formula & symmetry & case & functional & result \\
\hline
monoclinic C$_{10}$H$_8$O$_6$Zn & C2/c & - & r2SCAN+rVV10 & computed E$_g$^dir 2.63 eV \\
ThGeS4 & I41/amd & - & r2SCAN+rVV10 & electron DOS effective mass 0.33 m₀; conduction band effective density of states N$_c$ at 300 K 4.8e+18 per cm³; energy separation to the next conduction band 1.91 eV; m$_h$* 1.2 m₀; density-of-states mass m$_d$* for holes 1.8 m₀; VB effective density of states at 300 K 6.1e+19 per cm³ \\
trigonal Br9 Sb2 & P$\bar{3}$m1 & - & r2SCAN+rVV10 & PDOS(E$_F$) of antimony 5s orbitals per eV per atom of Sb 0.15; PDOS(E$_F$) of antimony 5p orbitals per eV per atom of Sb 0.074; PDOS(E$_F$) of bromine 4p orbitals per eV per atom of Br 0.27 \\
orthorhombic Cu2 O5 Sr2 & Pbam & - & HSE06 + SOC & largest eigenvalue of the hole effective mass tensor 1.9 m₀; density-of-states mass m$_d$* for holes 1.8 m₀; VB effective density of states at 300 K 5.8e+19 per cm³ \\
K2AgCl3F & Immm & - & r2SCAN+rVV10 & ε$_2$ at 0.5 eV excluding the intraband (Drude) term 12; ε$_2$ at 0.75 eV excluding the intraband (Drude) term 9.1; ε$_2$ at 1 eV excluding the intraband (Drude) term 1.7; ε$_2$ at 1.25 eV excluding the intraband (Drude) term 0.52; ε$_2$ at 1.5 eV excluding the intraband (Drude) term 0.35; ε$_2$ at 2 eV excluding the intraband (Drude) term 1.5 \\
tetragonal Rh5 Sb5 V4 & I$\bar{4}$ & antimony-121 Mössbauer spectra & r2SCAN & site-averaged isomer shift δ$_{IS}$ (rel. to InSb) 2.00 mm/s \\
PdAlO2 & R-3m & - & r2SCAN & ε$_2$ at 3 eV excluding the intraband (Drude) term 3.6; ε$_2$ at 5 eV excluding the intraband (Drude) term 3.8 \\
triclinic Ag2 C2 K1 O6 & P$\bar{1}$ & - & r2SCAN & volume per atom 14.8 Å3/atom \\
tetragonal Cl1 F2 Hg1 Rb1 & P4/mmm & - & r2SCAN & volume per atom 22.1 Å3/atom \\
trigonal Ac1 As1 Au1 H1 & P3m1 & - & HSE06 & computed bandgap energy 0.41 eV \\
BaIrGa & P4/nmm & - & r2SCAN+rVV10 & ε$_2$ at 0.5 eV excluding the intraband (Drude) term 6.6; ε$_2$ at 0.75 eV excluding the intraband (Drude) term 32; ε$_2$ at 1 eV excluding the intraband (Drude) term 32; ε$_2$ at 1.25 eV excluding the intraband (Drude) term 22; ε$_2$ at 1.5 eV excluding the intraband (Drude) term 29; ε$_2$ at 2 eV excluding the intraband (Drude) term 15 \\
orthorhombic Au6 In1 Pd5 & Cmmm & - & r2SCAN & mean Bader charge on palladium atoms 0.01 e; mean Bader charge on gold atoms -0.18 e; mean Bader charge on indium atoms 0.99 e \\